r2SCAN with semicore states run on a-InGaZnO4 (low density, 5.53 g/cc), O atom (bonded to 1 In and 2 Ga at 1.83 to 2.11 Å), sample 5, generated by quenching, no defect introduced (remark: such values missed their lab check; a learned potential made the glass) finished: C_Q (e²qQ/h) of ¹⁷O = 5.76 MHz